With hybrid DFT (HSE06), we obtain for a (1 0 1) slab of Au4PtY5 (P4/mmm, No. 123) (thickness t = 3.5 Å) (remark: doubtful: it includes the strain energy of another functional's geometry) a γ_surf of 1.37 J/m². Calculations on a (1 0 1) slab of Hf4MgZr5 (P4/mmm, No. 123) (thickness t = 9.3 Å) with r2SCAN+rVV10+SOC (remark: doubtful: it includes the strain energy of another functional's geometry) yield a γ_surf of 1.99 J/m². With DFT (r2SCAN), we obtain for the (11-20) surface of Sr2AsCl (R-3m) (4.5 Å film) a γ_surf of 0.64 J/m². With HISS, we obtain for a (1 0 1) slab of S4V5 (I4/m, No. 87) (thickness t = 8.8 Å) (remark: doubtful: it includes the strain energy of another functional's geometry) a γ_surf of 1.62 J/m². Calculations on a (1 1 0) slab of Au5Ta (P4/mmm, No. 123) (thickness t = 6.2 Å) with PET-OMAD-S (machine-learned potential) yield a γ_surf of 1.47 J/m². Calculations on a (1 0 0) slab of PbSe2Sn (Cmmm, No. 65) (thickness t = 10.6 Å) with DFT (r2SCAN) (remark: doubtful) yield a γ_surf of 0.36 J/m². With DFT (r2SCAN), we obtain for a (1 0 0) slab of Ga3PtSr (Cmcm, No. 63) (thickness t = 12.6 Å) a γ_surf of 1.18 J/m². With BLYP, we obtain for a (1 0 0) slab of Au2Pd6Zr (C2/m, No. 12) (thickness t = 4.2 Å) (remark: doubtful: it includes the strain energy of another functional's geometry) a γ_surf of 1.04 J/m².